First-principles data

Crystal	System	Method	Remark	Titanium 2p3/2 core-electron binding energy shift (ΔCEBE) from the same level in the substrate [eV]	Ti 2p3/2 BE shift from the substrate line (initial-state part only) [eV]	Final-state relaxation term in BE(Ti 2p3/2) − BE(substrate Ti 2p3/2) [eV]
surface-hydroxylated anatase TiO2(001) (4.7 OH_t/nm²)	surface Ti atom (bonded to 4 O, and to 2 F of the adsorbate; 1.6 Å below the adsorbate-free surface's top heavy atom) beside reacted NF3 (split into NO (with O from the slab, with no bond to the surface) and 3 × F (on Ti)), coverage 0.78 × 10¹⁴ cm⁻²	r²SCAN ΔSCF on r²SCAN+rVV10 geometries	its lab check passed, but had no case like this; the real surface's full reconstruction is left out; other products may be lower; less sure for a transition metal in a compound	0.16	-0.17	0.33